DFT results

According to DFT (PBE), a Ni-for-Zn substitution ($\mathrm{Ni_{Zn}}$) in Zn$_2$Al$_5$ (C2/m) (sublattice concentration 1/10) (remark: doubtful) has a substitution energy of -0.87 eV.

According to SevenNet-l3i5 (machine-learned potential), a Br-for-S substitution ($\mathrm{Br_{S}}$) (next to 3 Sn) in Sn$_2$PtS$_4$Se$_2$ (P-3m1) (sublattice concentration 1/16) (remark: doubtful: it includes the strain energy of another functional's geometry) has a substitution energy of -0.54 eV.

According to DFT-LDA, a Mg-for-Ga substitution ($\mathrm{Mg_{Ga}}$) (site 1 of 4) in ordered In$_{0.2}$Ga$_{0.8}$As (R3m) (sublattice concentration 1/16) (remark: doubtful: it includes the strain energy of another functional's geometry) has a substitution energy of 0.25 eV.

According to PBE+D3(BJ), a Ge-for-Bi substitution ($\mathrm{Ge_{Bi}}$) in a sheet of SnBiSbSe$_4$ (sublattice concentration 1/4) (remark: doubtful: it includes the strain energy of another functional's geometry) has a substitution energy of 0.70 eV.

According to DFT-LDA, a Ga-for-Si substitution ($\mathrm{Ga_{Si}}$) (next to 3 Ge and 1 Si) in ordered Si$_{0.625}$Ge$_{0.375}$ (P-43m) (sublattice concentration 1/20) (remark: doubtful) has a substitution energy of 0.24 eV.

At the PW91 level, a Bi-for-La substitution ($\mathrm{Bi_{La}}$) in LaAlO$_3$ (Imma) (sublattice concentration 1/8) (remark: doubtful: it includes the strain energy of another functional's geometry) shows a substitution energy of 6.35 eV.

At the SevenNet-0+D3(BJ) (machine-learned potential) level, a Sb-for-Sn substitution ($\mathrm{Sb_{Sn}}$) (site 4 of 4) in ordered SnS$_{1.5}$Se$_{0.5}$ (P3m1) (sublattice concentration 1/12) shows a substitution energy of 0.81 eV.

At the DFT (PBEsol) level, an As-for-Se substitution ($\mathrm{As_{Se}}$) in ZrSeTe (P-3m1) (sublattice concentration 1/8) (remark: doubtful: it includes the strain energy of another functional's geometry) shows a substitution energy of 1.53 eV.

At the DFT (r2SCAN) level, a Sb-for-Se substitution ($\mathrm{Sb_{Se}}$) (site 2 of 3) in Pb$_4$SnSe$_5$ (R-3m) (sublattice concentration 1/20) (remark: doubtful: it includes the strain energy of another functional's geometry) shows a substitution energy of 1.85 eV.

According to DFT (r2SCAN), a Sb-for-Sn substitution ($\mathrm{Sb_{Sn}}$) in rock-salt SnP (Fm-3m) (sublattice concentration 1/16) (remark: doubtful) has a substitution energy of 0.29 eV.

At the r2SCAN+rVV10+SOC level, an Au-for-Pd substitution ($\mathrm{Au_{Pd}}$) in PdNiSi$_2$ (P2$_1$/m) (sublattice concentration 1/8) (remark: doubtful: it includes the strain energy of another functional's geometry) shows a substitution energy of 1.35 eV.

At the DFT (PBEsol) level, a N-for-O substitution ($\mathrm{N_{O}}$) in K$_2$TaSbO$_6$ (Fm-3m) (sublattice concentration 1/24) shows a substitution energy of 5.09 eV.